compound & symmetry & system & method & remark & result \\
\hline
TaNb2 & - & (001) film, about 10 Å thick, with V for the outermost Nb & DFT-LDA & - & DOS within ~0.2 eV of E$_F$ 1.285 states/eV per atom \\
HfTi$_2$Al$_2$ & P4/mbm & - & DFT (PBEsol) & - & DOS within ~0.2 eV of E$_F$ 1.019 states/eV per atom; polycrystalline shear modulus in the Voigt-Reuss-Hill approximation 83.97 GPa; Young's modulus E in the Hill approximation 204.4 GPa; elastic constant C$_{11}$ 231.8 GPa; elastic constant C$_{12}$ 63.66 GPa; elastic constant C$_{13}$ 77.95 GPa \\
LaIrIn$_4$(001) slab & Pmma & 22.3 Å thick & r2SCAN meta-GGA & - & DOS within ~0.2 eV of E$_F$ 0.294 states/eV per atom \\
SmCoGe & - & (100)-oriented slab, approx. thickness 11 Å, Sn instead of the outermost Ge & DFT (PBEsol) & doubtful & DOS within ~0.2 eV of E$_F$ 3.438 states/eV per atom; spin polarization near the Fermi level 84.76 %; maximum atom-resolved spin moment 5.576 Bohr magnetons \\
CuGaAl(100) slab & P4/nmm & 4.1 Å thick & HSE06 hybrid DFT & doubtful & DOS within ~0.2 eV of E$_F$ 0.305 states/eV per atom \\
RhPtPd$_2$Ga$_2$(110) slab & Pmc2$_1$ & 7.2 Å thick & HSE06 hybrid DFT & - & DOS within ~0.2 eV of E$_F$ 0.384 states/eV per atom \\
MgZr3Co2 & P4/mmm & (110) surface, 6.5 Å film & HSE06 hybrid DFT & doubtful & DOS within ~0.2 eV of E$_F$ 0.432 states/eV per atom \\
SrMnSi(100) slab & P4/nmm & 5.9 Å thick & HSE06 hybrid DFT & - & DOS within ~0.2 eV of E$_F$ 0.242 states/eV per atom; spin polarization near the Fermi level -9.53 %; maximum atom-resolved spin moment 3.441 Bohr magnetons \\